DFT results

According to r²SCAN+rVV10, LaSbS in P21/m has a volume of 26.3 Å³ per atom.
At the r²SCAN+U level, BaNi<sub>2</sub>HfO<sub>6</sub> in C2/m shows a volume of 13.1 Å³ per atom.